DFT results

We ran RPBE on a Ge dangling bond (backed by two Si and one Ge) near the interface of SiO2 on relaxed Si0.75Ge0.25(001) (1.4 Å into the Si0.75Ge0.25 from interface 1, total charge 0, reaction: Ge• + H2O → Ge-OH + H) (remark: one path at one site in one model; the released atom ends up bonded, not free; not checked against measurements) and found that its EIS relative to neutral DB + H2O(g) is 0.88 eV.